Computed values

an O vacancy in amorphous InGaZnO4 of low density (5.24 g/cm³), 168-atom sample no. 3
functional: hybrid DFT (HSE06)
remark: a learned potential made the glass; not checked against measurements; corrected for the glass's own relaxation
long-range migration barrier from the deepest site (charge +2): 1.84 eV